| formula | case | method | lattice constant a [angstrom] | unit-cell edge length b [angstrom] | nearest-neighbor distance averaged over all atoms [angstrom] | height difference Δz between the highest and lowest atoms [angstrom] | distance from germanium to the closest atom in its first coordination shell [angstrom] | longest Ge bond length in the first coordination shell [angstrom] |
|---|---|---|---|---|---|---|---|---|
| Ge₂SSe | ultrathin sheet | GGA-PBEsol | 3.848 | 4.039 | 2.443 | 2.493 | 2.371 | 2.640 |